Q: What does DFT-r2SCAN give for TlRuTeO6 [#149]?
A: The calculated direct band gap is 0.74 eV and the calculated E_gap with SO coupling is 0.72 eV.

Task: estimate the DFT-HSE06 result for K3Tl3HgBr8 [#166].
Answer: calculated direct band gap 3.25 eV, calculated E_gap with SO coupling 2.96 eV and calculated direct band gap with SOC 3.22 eV

Task: estimate the DFT-HSE06 result for post-perovskite Fe2O3 [Cmcm].
Answer: calculated direct band gap 2.64 eV
As measured, Fe2O3 (corundum, R-3c) has a smallest direct gap of 2.58 eV (photoelectrochemical spectral response).

Q: What does r²SCAN+rVV10 give for C13H10N4 [#9]?
A: The calculated direct band gap is 1.46 eV.

Q: What does DFT-HSE06 give for Li2CrTc3O8 [#160]?
A: The calculated direct band gap is 0.95 eV.

Task: estimate the DFT-HSE06 result for Mn2OCl2 [Fddd].
Answer: calculated direct band gap 3.95 eV

Task: estimate the DFT-HSE06 result for Tl2SrFeBr6 [#2].
Answer: calculated direct band gap 3.78 eV and calculated E_gap with SO coupling 3.69 eV

Q: What does DFT-HSE06 give for (C6H10O4N2)Cl2 [#2]?
A: The calculated direct band gap is 4.38 eV and the calculated E_gap with SO coupling is 4.31 eV.

Q: What does DFT-HSE06 give for Ca3As2F [C2/c]?
A: The calculated direct band gap is 1.62 eV and the calculated E_gap with SO coupling is 1.43 eV.

Q: What does r²SCAN+rVV10 give for Ca3BiP [#167]?
A: The calculated direct band gap is 1.09 eV and the calculated E_gap with SO coupling is 0.86 eV.

Q: What does DFT-HSE06 give for LuSeAt [#59]?
A: The calculated direct band gap is 2.70 eV, the calculated E_gap with SO coupling is 2.06 eV and the calculated direct band gap with SOC is 2.06 eV.

Q: What does DFT-HSE06 give for Ag3SnCl7 [#8]?
A: The calculated direct band gap is 2.45 eV, the calculated E_gap with SO coupling is 2.32 eV and the calculated direct band gap with SOC is 2.43 eV.

Task: estimate the DFT-HSE06 result for sodium octafluoroprotactinate [#221].
Answer: calculated direct band gap 6.65 eV, calculated E_gap with SO coupling 6.46 eV and calculated direct band gap with SOC 6.51 eV

Task: estimate the DFT-HSE06 result for dineodymium tritelluride [#62] (remark: 4f levels left out).
Answer: calculated direct band gap 0.37 eV
Measurements on Nd2Te3 (Th3P4 type, I-43d) find a band gap of 0.6 eV.

Task: estimate the DFT-HSE06 result for K2AgLaCl6 [#14].
Answer: calculated direct band gap 5.27 eV, calculated E_gap with SO coupling 5.07 eV and calculated direct band gap with SOC 5.24 eV

Q: What does DFT-HSE06 give for C9H8MnO6 [#4]?
A: The calculated direct band gap is 3.91 eV.

Q: What does DFT-HSE06 give for RaSc2F8 [#12]?
A: The calculated direct band gap is 7.93 eV, the calculated E_gap with SO coupling is 7.93 eV and the calculated direct band gap with SOC is 7.93 eV.

Task: estimate the DFT-HSE06 result for caesium hexafluoroarsenate [#148].
Answer: calculated direct band gap 8.40 eV and calculated E_gap with SO coupling 8.36 eV

Task: estimate the DFT-HSE06 result for BaMg2Bi2 [#164].
Answer: calculated direct band gap 1.12 eV, calculated E_gap with SO coupling 0.48 eV and calculated direct band gap with SOC 0.48 eV

Task: estimate the DFT-HSE06 result for AuSnAs [#5].
Answer: calculated direct band gap 0.84 eV, calculated E_gap with SO coupling 0.15 eV and calculated direct band gap with SOC 0.73 eV

Task: estimate the DFT-HSE06 result for ZnFeO3 [#2].
Answer: calculated direct band gap 2.08 eV

Task: estimate the DFT-HSE06 result for NaHgMnCl5 [#15].
Answer: calculated direct band gap 3.22 eV and calculated E_gap with SO coupling 3.20 eV

Q: What does r²SCAN+rVV10 give for NaCaYCl6 [#163]?
A: The calculated direct band gap is 5.47 eV.

Q: What does DFT-HSE06 give for FrGa3 [I-4m2]?
A: The calculated direct band gap is 0.60 eV, the calculated E_gap with SO coupling is 0.36 eV and the calculated direct band gap with SOC is 0.60 eV.